Computed values

formula, symmetry, method, remark, mean Mn-site bond distance (CN = 12) [Å]
Mn3PtNi8, C2/m, DFT-PBEsol, -, 2.515
MnPd, "C2/m, monoclinic", DFT-PBE, not the ground state, 2.810
MnCo2Pd5, "Pm, monoclinic", DFT-PBEsol, -, 2.675